Calculated properties

LDA run on HfO2 [Pca21], (100) surface, 5.3 Å film finished: ionization potential (IP) = 7.4 eV
AM05 run on NiAs-type magnesium telluride, (10-10) surface, 14.7 Å film finished: electron affinity = 4.3 eV
PBEsol run on MgSc2Al [Fm-3m, #225] finished: formation energy per atom = -0.3 eV per atom
HSE06 run on As2Sb2SeTe5 [Pm, #6] (remark: doubtful: the step to a band edge, which was taken from another method's bands, may not hold here) finished: theoretical E_gap = 0.4 eV
PBEsol run on SnPtS4 [Imma], (110) surface, 5.1 Å film finished: theoretical min. direct gap = 0.375 eV
SevenNet-0 (machine-learned potential) run on 211 MAX phase Nb2AlC finished: volume = 15 Å3/atom
PBEsol run on Hf4CN3 [Pm-3m, #221], neutral carbon vacancy, 32-atom cell finished: DOS within ~0.4 eV of E_F = 0.314 states/eV per atom
PBE run on In2PSb [R3m], Pb substituting for In (next to 3 P and 1 Sb), 1 in 14 (remark: doubtful) finished: DOS within ~0.4 eV of E_F = 0.151 states/eV per atom
PBEsol run on TaMo2 [Fmmm, #69], (100) surface, 4.8 Å film finished: surface formation energy = 3.6 J m⁻²
HSE06@PBE run on disilicon dinitride oxide, thin film exposing the (110) face, about 14 Å thick finished: ionization potential (IP) = 7.7 eV
PBE run on Au5CuSn6 [P-3m1, #164], (10-10) surface, 7.6 Å film finished: surface formation energy = 0.6 J m⁻²
optB86b-vdW run on TaTiCo6Al4 [Pmm2, #25] finished: DOS within ~0.4 eV of E_F = 0.587 states/eV per atom, DOS spin polarization near E_F = 21.12 %, maximum atom-resolved spin moment = 0.553 μ_B